Simulation summary

Zr on Al's site in Al8SbAs7 in F-43m (an ordered alloy, on the 16e site with 4 As neighbours at a mean 2.48 Å) was studied in DFT-HSE06 (remark: less sure for a partly filled d or f shell; this method missed its lab check), where its trap level Et − Ev (+1/0) equals 1.11 eV and its trap depth Ec − Et (+1/0) equals 0.56 eV.

Hf substituting for Al (HfAl) in GaAlSb2 in P-4m2 (ordered phase of the alloy) was studied in G0W0 from r2SCAN + r2SCAN+rVV10 relaxation energies (remark: spin-orbit coupling matters here, and is left out; less sure for a partly filled d or f shell; not converged with the cell's size; not checked against measurements), where its trap level Et − Ev (+1/0) equals 0.97 eV.

Within DFT-r2SCAN, Sb substituting for Zn (SbZn) in zinc-blende ZnTe (net spin moment: 0 μB for charge +1, 1 μB for charge 0) (remark: this method missed its lab check) is found to have a trap level Et − Ev (+1/0) of 1.09 eV and a trap depth Ec − Et (+1/0) of 0.71 eV.

Within DD-r2SCAN, Cu substituting for Y (CuY) in cubic Y2O3 (Y site surrounded by 6 O atoms averaging 2.28 Å away, m_tot(q = 0) = 2 μB, m_tot(q = -1) = 1 μB, q = -1 not in its ground-state configuration) is found to have a trap level Et − Ev (0/-1) of 2.17 eV and a trap depth Ec − Et (0/-1) of 4.65 eV.

Within DFT-HSE06, Cr substituting for Zn (CrZn) in zinc-blende ZnS (net spin moment: 3 μB for charge +1, 4 μB for charge 0) is found to have a trap level Et − Ev (+1/0) of 0.86 eV and a trap depth Ec − Et (+1/0) of 2.51 eV. Experiment gives ZnS (phase not stated) a defect level above the valence band of 1 eV (for Cr, single donor (0/+)).

Within DD-r2SCAN, Mg substituting for Si neighboring S substituting for C (MgSi–SC) in 4H-SiC in P6_3mc (lowest-energy configuration for each charge state) (remark: not checked against measurements) is found to have a trap level Et − Ev (+1/0) of 0.62 eV, a ∂(ε(+1/0) − E_VBM)/∂P of 1 meV/GPa and a pressure coefficient of the (+1/0) transition level relative to the conduction band, as depth below the CBM of 2 meV/GPa.

Within DD-RSH-CAM, Br on Se's site in Ge4Se3S in P-1 (an ordered alloy, on the 2i site with 3 Ge neighbours at a mean 2.56 Å) (remark: a charge may not be stable; this method missed its lab check) is found to have a trap level Et − Ev (+1/-1) of 1.36 eV and a trap depth Ec − Et (+1/-1) of 0.05 eV.

a-SiOₓ with x = 1.75 and one extra Rh atom (ensemble mean over amorphous models, lowest-energy site in each) was studied in HSE06 on r2SCAN geometries (remark: not checked against measurements; the glass is a bond-switching model; inside a band), where its trap level Et − Ev (+2/+1) equals -0.11 eV.

the V_Se–Ni_Pt defect complex in free-standing 1L 1T-PtSe2 was studied in rev-vdW-DF2 (remark: such values missed their lab check), where its trap level Et − Ev (+1/0) equals -0.01 eV, its trap depth Ec − Et (+1/0) equals 1.31 eV, its charge-state transition energy E(+1/0) on the absolute vacuum scale equals -5.87 eV, its trap level Et − Ev (0/-1) equals 1.16 eV, its trap depth Ec − Et (0/-1) equals 0.14 eV and its charge-state transition energy E(0/-1) on the absolute vacuum scale equals -4.70 eV.

Fe substituting for Ti (FeTi) in rutile TiO2 was studied in r2SCAN with HSE06 band edges (remark: less sure for a partly filled d or f shell; a charge may not be stable; the host's gap is unsure; this method missed its lab check), where its trap level Et − Ev (+1/0) equals 0.94 eV, its trap depth Ec − Et (+1/0) equals 2.43 eV, its trap level Et − Ev (0/-1) equals 1.15 eV and its trap depth Ec − Et (0/-1) equals 2.22 eV.

Within r2SCAN with HSE06 band edges, W on Zn's site in MgZnO2 in Pmc21 (an ordered alloy) (remark: spin-orbit coupling matters here, and is left out; less sure for a partly filled d or f shell; a charge may not be stable; the host's gap may be too narrow) is found to have a trap level Et − Ev (+2/+1) of 3.67 eV, a trap depth Ec − Et (+2/+1) of 0.19 eV, a trap level Et − Ev (+1/0) of 3.75 eV and a trap depth Ec − Et (+1/0) of 0.12 eV.

interstitial Fe inside the layer of free-standing monolayer InSe was studied in dielectric-dependent range-separated hybrid r2SCAN (remark: the same atoms are lower as another defect; its charges may be different centres; such values missed their lab check), where its trap level Et − Ev (+1/0) equals 2.07 eV, its trap depth Ec − Et (+1/0) equals 1.11 eV, its charge-state transition energy E(+1/0) on the absolute vacuum scale equals -4.87 eV, its trap level Et − Ev (0/-1) equals 3.00 eV, its trap depth Ec − Et (0/-1) equals 0.18 eV and its charge-state transition energy E(0/-1) on the absolute vacuum scale equals -3.95 eV.

P substituting for O (PO) in Pb2ZrTiO6 in R3m (Wyckoff site 9b, coordinated by 1 Zr, 1 Ti and 1 Pb at an average distance of 2.19 Å) was studied in r2SCAN with HSE06 band edges (remark: an unsure finite-size correction; the host's gap is unsure; this method missed its lab check), where its trap level Et − Ev (+7/+3) equals 2.21 eV and its trap depth Ec − Et (+7/+3) equals 1.67 eV.

Within DFT-HSE06, W-substitutional Cd in freestanding ML 2H-WS2 (remark: such values missed their lab check) is found to have a trap level Et − Ev (+1/0) of 0.30 eV, a trap depth Ec − Et (+1/0) of 2.06 eV, a charge-state transition energy E(+1/0) on the absolute vacuum scale of -5.81 eV, a trap level Et − Ev (0/-1) of 1.31 eV, a trap depth Ec − Et (0/-1) of 1.05 eV and a charge-state transition energy E(0/-1) on the absolute vacuum scale of -4.80 eV.

In substituting for Hf neighboring Lu substituting for Hf (InHf–LuHf) in m-HfO2 (net spin moment: 0 μB for charge 0, 1 μB for charge -1) was studied in DFT-HSE06 (remark: one charge is never the lowest (negative U)), where its trap level Et − Ev (0/-1) equals 1.69 eV and its trap depth Ec − Et (0/-1) equals 4.03 eV.

Within DFT-HSE06, interstitial P in rhombohedral LaAlO3 in R-3c (remark: a lower state may be missing; r2SCAN misplaces the host's 4f levels; the host's gap may be too narrow; this method missed its lab check) is found to have a trap level Et − Ev (+3/+1) of 3.09 eV, a trap depth Ec − Et (+3/+1) of 2.39 eV, a trap level Et − Ev (+1/-1) of 3.74 eV and a trap depth Ec − Et (+1/-1) of 1.74 eV.

Within r2SCAN with HSE06 band edges, Rh on Mg's site in MgZn7Se8 in F-43m (an ordered alloy) (remark: less sure for a partly filled d or f shell; the host's gap may be too narrow) is found to have a trap level Et − Ev (+1/0) of 0.62 eV, a trap depth Ec − Et (+1/0) of 1.88 eV, a trap level Et − Ev (0/-1) of 2.14 eV and a trap depth Ec − Et (0/-1) of 0.35 eV.

A fluorine divacancy (VF–VF) in cubic CaF2 (lowest-energy configuration for each charge state) was studied in DFT-r2SCAN (remark: not checked against measurements), where its trap level Et − Ev (+1/0) equals 6.31 eV, its ∂(ε(+1/0) − E_VBM)/∂P equals 5 meV/GPa and its pressure coefficient of the (+1/0) transition level relative to the conduction band, as depth below the CBM equals 62 meV/GPa.

Ni substituting for Mg (NiMg) in Mg3CdTe4 in P-43m (ordered phase of the alloy) was studied in r2SCAN+rVV10 with HSE06 band edges (remark: spin-orbit coupling matters here, and is left out; less sure for a partly filled d or f shell; the host's gap may be too narrow; this method missed its lab check), where its trap level Et − Ev (+1/0) equals 0.39 eV, its trap depth Ec − Et (+1/0) equals 2.36 eV, its trap level Et − Ev (0/-1) equals 1.84 eV and its trap depth Ec − Et (0/-1) equals 0.91 eV.

An Ar interstitial defect (Ar_i) in Al7BN8 in Cm (ordered phase of the alloy) was studied in DD-RSH-CAM (remark: the carriers may be the host's own; a lower state may be missing; the guest may have taken a host atom's site; this method missed its lab check), where its trap level Et − Ev (+4/+3) equals 0.63 eV, its trap depth Ec − Et (+4/+3) equals 5.26 eV, its trap level Et − Ev (+3/+2) equals 1.73 eV, its trap depth Ec − Et (+3/+2) equals 4.17 eV, its trap level Et − Ev (+2/0) equals 3.17 eV and its trap depth Ec − Et (+2/0) equals 2.72 eV.

Al substituting for Si neighboring S substituting for O (AlSi–SO) in α-quartz SiO2 (lowest-energy configuration for each charge state) was studied in DD-r2SCAN (remark: not checked against measurements), where its trap level Et − Ev (0/-1) equals 4.75 eV, its ∂(ε(0/-1) − E_VBM)/∂P equals 49 meV/GPa and its pressure coefficient of the (0/-1) transition level relative to the conduction band, as depth below the CBM equals 80 meV/GPa.

Within DFT-HSE06, Os substituting for Ti (OsTi) in antiferrodistortive SrTiO3 (net spin moment: 2 μB for charge +2, 3 μB for charge +1) (remark: depends on the cell's size; may include a distortion of the host itself) is found to have a trap level Et − Ev (+2/+1) of 1.29 eV and a trap depth Ec − Et (+2/+1) of 2.06 eV.

Within G0W0 from r2SCAN + r2SCAN relaxation energies, Na substituting for Sn (NaSn) in Zn2SnO4 in P4_122 (remark: an unsure finite-size correction; the host's gap may be too narrow; the carriers probably lie mostly on the host's atoms; not converged with the cell's size; not checked against measurements) is found to have a trap level Et − Ev (-2/-3) of 2.15 eV.

a single Ag atom inserted into an amorphous SiN:H network with 20 at.% H (ensemble mean over amorphous models, lowest-energy site in each) was studied in DD-PBE0 on r2SCAN geometries (remark: not checked against measurements; the glass is a bond-switching model; the guest binds to a flaw of the glass in some cells; charge or spin leaves the guest in some cells), where its trap level Et − Ev (+2/+1) equals 0.52 eV.

Cd on In's site next to P on In's site in zinc-blende InP in F-43m (in its lowest form at each charge) was studied in DD-r2SCAN, where its trap level Et − Ev (+1/0) equals 1.20 eV, its ∂(ε(+1/0) − E_VBM)/∂P equals 26 meV/GPa and its pressure coefficient of the (+1/0) transition level relative to the conduction band, as depth below the CBM equals 62 meV/GPa.

Au substituting for In (AuIn) in InAl3P4 in P-43m (ordered phase of the alloy) was studied in DFT-HSE06 (remark: spin-orbit coupling matters here, and is left out; less sure for a partly filled d or f shell; the host's gap may be too narrow), where its trap level Et − Ev (+1/0) equals 0.25 eV, its trap depth Ec − Et (+1/0) equals 2.15 eV, its trap level Et − Ev (0/-1) equals 0.91 eV, its trap depth Ec − Et (0/-1) equals 1.49 eV, its trap level Et − Ev (-1/-2) equals 1.35 eV and its trap depth Ec − Et (-1/-2) equals 1.05 eV.

Within DD-RSH-CAM, Zr on In's site in InAl3As4 in P-43m (an ordered alloy) (remark: less sure for a partly filled d or f shell; a lower state may be missing; this method missed its lab check) is found to have a trap level Et − Ev (+1/0) of 1.45 eV and a trap depth Ec − Et (+1/0) of 0.80 eV.

Cd on Ga's site next to interstitial Ga in wurtzite GaN in P63mc (in its lowest form at each charge) was studied in DFT-HSE06 (remark: not checked against measurements), where its trap level Et − Ev (+2/0) equals 2.75 eV, its ∂(ε(+2/0) − E_VBM)/∂P equals 14 meV/GPa and its pressure coefficient of the (+2/0) transition level relative to the conduction band, as depth below the CBM equals 24 meV/GPa.

Within DD-RSH-CAM, K on Al's site in GaAl7N8 in Cm (an ordered alloy, on the 2a site with 4 N neighbours at a mean 1.90 Å) (remark: a lower state may be missing) is found to have a trap level Et − Ev (0/-1) of 2.25 eV, a trap depth Ec − Et (0/-1) of 3.73 eV, a trap level Et − Ev (-1/-2) of 2.87 eV and a trap depth Ec − Et (-1/-2) of 3.12 eV.

Tc incorporated on the Zn sublattice in wurtzite ZnO in P63mc (lowest-energy configuration for each charge state) was studied in DFT-HSE06 (remark: the spin is unsure; not checked against measurements), where its trap level Et − Ev (+3/+2) equals 1.28 eV, its ∂(ε(+3/+2) − E_VBM)/∂P equals -40 meV/GPa and its pressure coefficient of the (+3/+2) transition level relative to the conduction band, as depth below the CBM equals 56 meV/GPa.

Be substituting for Ga (BeGa) in alpha-Ga2O3 in R-3c was studied in DD-RSH-CAM (remark: a charge may not be stable; the host's gap may be too wide; this method missed its lab check), where its trap level Et − Ev (+2/+1) equals 1.85 eV, its trap depth Ec − Et (+2/+1) equals 4.04 eV, its trap level Et − Ev (+1/0) equals 2.10 eV, its trap depth Ec − Et (+1/0) equals 3.80 eV, its trap level Et − Ev (0/-1) equals 2.18 eV and its trap depth Ec − Et (0/-1) equals 3.72 eV.

Within DFT-r2SCAN, an extra Ga atom in amorphous SiOₓ with x = 1.75 (mean over cells' lowest sites) (remark: not checked against measurements; the glass is a bond-switching model; a charge between them is left out, as it didn't stay on the guest; inside a band) is found to have a trap level Et − Ev (+3/+1) of -0.13 eV.